crystal, space group, case, theory, remark, result
titanium at the coincidence-lattice interface of molybdenum (110) with the nitrogen-terminated (0001) face of WC-type TaN, -, "A = 1.05 nm² per solute, coincidence lattice of 15:14 surface meshes, azimuthal rotation 0.4°, TaN strained by 1.4% and -0.7%", r2SCAN, "not checked against measurements; an idealized interface, with no sites tried inside the TaN; the fracture surfaces are metastable", "ΔE_seg (free surface) for a solute moving from a bulk Mo substitutional site onto the TaN fracture surface, negative if bound -3.36 eV"
aqueous [Sn(C3H4N2)(H2O)3]²⁺ ion, -, "distorted seesaw, singlet, ligand bound by 1 ring N, protonated at ring N; ligand, in any protonation state: pyrazole", ωB97M-V/SMD//B3LYP-D4 with no outer waters, -, HOMO energy -10.158 eV; ε_LUMO (orbital may be diffuse) 0.211 eV; implicit solvation energy -876.1 kJ mol⁻¹; molecular dipole moment referenced to the center of mass 10.15 D
Cu2O(100) with 5.6 bridging OH per 100 Å² (model for the native oxide on copper), -, "tetrakis(dimethylamido)hafnium adsorbed on a full inhibitor layer of bis(dimethylamino)dimethylsilane (bound by SiMe2(NMe2)2 + H* → SiC4H12N* + C2H7N; 1.4 per nm²), 1.43 nm² supercell, gas pressure 10 Pa", transition-state theory on HSE06-D3(BJ)//r2SCAN+rVV10, not checked against measurements; with estimated vibrations, "log10 of the equilibrium site occupancy (fraction of sites) by the intact molecule at 250 °C, neglecting reactions -6.4"
the reaction H2O* → OH* + H* on Al-terminated RuAl(100) precovered with 20.5 O per nm², -, 1.07 nm² cell, optB88-vdW//rev-vdW-DF2, "not checked against measurements; the surface itself rearranges; an adsorbed state may be short-lived; the layer rearranges into a higher form than its reference, and a lower one may exist; the layer has a lower arrangement that the search missed; may include a further rebuilding of the surface", Δ_rE for separately adsorbed species -2.07 eV
amorphous SiO2, -, "one CO2 molecule, at one cell's lowest site, centred 2.98 Å from the nearest atom of the undisturbed glass, closest contact O to O 2.85 Å", rev-vdW-DF2 on r2SCAN+rVV10 geometries, not checked against measurements; a learned potential made the glass, "insertion energy (from the gas phase, negative when bound) -0.30 eV"
clean CoSi2(111) surface with Si–Co–Si trilayer termination, -, "surface Co atom (bonded to 7 Si, and to Cl of the adsorbate; 0.5 Å below the adsorbate-free surface's top heavy atom) beside reacted ZrCl4 (split into Cl3Zr (on Co and Si) and Cl (on Co and Si)), coverage 0.91 × 10¹⁴ cm⁻²", r2SCAN on r2SCAN+rVV10 geometries, other products may be lower, atoms-in-molecules (AIM) charge on Co in the ground state -0.77 e; q_Bader(Co) with the core hole (hole charge included) -0.53 e
"slab model of the tetragonal Hf0.5Zr0.5O2 (110) surface (P42/nmc, free-standing, 8 cation layers)", -, "indices in the a, b, c = 3.6, 3.6, 5.2 Å setting, Hf/Zr alternating plane by plane, after adsorption of 2 H2O per side per 26 Å² cell", r2SCAN+rVV10, not checked against measurements; it may have no barrier to the lower form; sensitive to the arrangement of H; only metastable, "magnitude of the vacuum-level step across the film 0.00 eV; ionisation potential shift relative to the clean slab (measured from the bulk valence band maximum, averaged over the two faces) -1.96 eV"
Ru(cyclo[CCHCHCHCH]) adsorbed on Ru(0001) precovered with 3.9 CN per nm², -, slab cell with a surface area of 1.02 nm², optB88-vdW//rev-vdW-DF2, the same calculation in rev-vdW-DF2 missed its lab check on clean surfaces; it binds differently on the clean surface, change in E_ads with respect to the pristine surface (positive = less strongly bound) -0.25 eV
gaseous cod, -, "name: 1,5-cyclooctadiene", binary-encounter-Bethe (BEB) theory on Hartree-Fock orbitals with an ωB97M-V threshold, not checked against measurements, total cross section for ionization by electron impact at 10 eV 0.294 Å²; total cross section for ionization by electron impact at 12 eV 0.996 Å²; total cross section for ionization by electron impact at 15 eV 2.68 Å²; total cross section for ionization by electron impact at 20 eV 6.60 Å²; total cross section for ionization by electron impact at 30 eV 12.7 Å²; total cross section for ionization by electron impact at 50 eV 17.9 Å²
non-crystalline In-Ga oxide of metal composition In:Ga = 2:1, -, "O atom (bonded to 2 In and 1 Ga; 2.22 Å from the defect) at interstitial H (charge -1; as a hydroxyl; nearest metals In at 2.4 Å, In at 2.5 Å, In at 2.6 Å, Ga at 2.8 Å and In at 3.1 Å)", r2SCAN, "such values missed their lab check; a learned potential made the glass; the structure isn't a minimum in HSE06; it may ionize in a larger cell; metals trap two of the electrons, and in HSE06 such forms are almost never as stable as charge +1", NQCC C_Q for ¹⁷O 4.71 MHz; electric-field-gradient (EFG) asymmetry η 0.67
AlCl2* on Ir(111), -, -, optB88-vdW//rev-vdW-DF2, the same calculation in rev-vdW-DF2 missed its lab check, formation energy E_f with respect to solid aluminum and gaseous HCl and H2 -4.36 eV
layered hexagonal (held flat) GaN with Sc on 16.7% of the cation sites, -, "clamped to the wurtzite phase's (0001) plane at -3% biaxial strain, one quasi-random Ga40Sc8N48 cell", r2SCAN+rVV10, -, Bader charge of Ga (average) 1.63 e; Bader charge of Sc (average) 1.91 e; Bader charge of N (average) -1.68 e
reaction TaCp(CO)4* + H* → Ta(CO)4* + CpH* on Si-terminated TaSi2(10-12), -, -, rev-vdW-DF2, "this method missed its lab check; the surface itself rearranges; a lower path, on which other bonds change too, may exist; DFT didn't follow the whole path", E_a relative to separately adsorbed reactants 1.58 eV
amorphous indium gallium zinc oxide with an atomic ratio of In:Ga:Zn = 1:3:2, -, "Ga atom (neighbours O at 1.89, 1.97, 1.97 and 2.06 Å; H at 1.64 Å; nearest metal Ga at 3.02 Å; 1.64 Å from the defect) at interstitial H (charge -1; as H on metal; nearest metals Ga at 1.6 Å, Zn at 1.8 Å, Ga at 3.0 Å, Ga at 3.3 Å and Zn at 3.4 Å)", r2SCAN, "not checked against measurements; a learned potential made the glass; usually not the lowest form at this charge; without the cell's charged background, about 0.2 eV higher per unit of positive charge; with the core hole its sign may differ", "initial-state Ga 1s core-level binding energy shift relative to the Ga average in the defect-free film -0.02 eV; Ga 1s binding energy shift in the initial-state approximation, relative to the same atom without the defect -0.46 eV"
HfO2, No. 29, "oxygen-site nitrogen, charge +2, spin 1/2, on the O site with 3 Hf at a mean 2.10 Å, about C1 symmetry, nucleus: Hf with 7 O at 2.03 to 2.42 Å, 3.22 Å from the atom with the most spin", r2SCAN on HSE06 geometries, the electron may be partly the host's own; the isotropic part lacks core polarization, isotropic hyperfine coupling constant of ¹⁷⁷Hf 19.1 MHz; dipolar ¹⁷⁷Hf hyperfine coupling constant T (A∥ = a_iso + 2T) 2.09 MHz
AlCl3/h-BN (freestanding monolayer), -, "molecular adsorption, coverage 0.74 nm⁻²", RPBE-D3//r2SCAN+rVV10, "not checked against measurements; counts from the monomer, though the vapour can be largely dimers", adsorbate binding energy E_b (more negative = stronger binding) -0.69 eV